First-principles data

Compound & Method & Remark & Result \\
\hline
surface reaction CH$_{2}$C(C)CH_ads → CH$_{2}$CC_ads + CH_ads over Ru(0001) & harmonic transition-state theory on r2SCAN+rVV10//rev-vdW-DF2 & the same calculation in rev-vdW-DF2 missed its lab check on barriers & log10 of the forward rate constant in s⁻¹ at 200 °C 5.0; log10 of the forward rate constant in s⁻¹ at 300 °C 6.5; log10 of the forward rate constant in s⁻¹ at 400 °C 7.6; log10 of the site-normalized backward rate constant in s⁻¹ at unit coverages, 300 °C -0.2 \\
the reaction Al(N(CH3)2)2* + CoCl2* → Al(N(CH3)2)2Cl* + CoCl* on Al/Co-terminated CoAl(110) & harmonic transition-state theory on r2SCAN+rVV10//rev-vdW-DF2 & the same calculation in rev-vdW-DF2 missed its lab check on barriers; the energy of spin polarization is rev-vdW-DF2's; may be too high, as its change with spin is borrowed; a lower minimum lies just before the saddle; the slab's lower magnetic state isn't used & lg(k$_{f}$/s⁻¹) at 200 °C, site-normalised, unit coverages 6.4; lg(k$_{f}$/s⁻¹) at 300 °C, site-normalised, unit coverages 7.5; lg(k$_{f}$/s⁻¹) at 400 °C, site-normalised, unit coverages 8.3 \\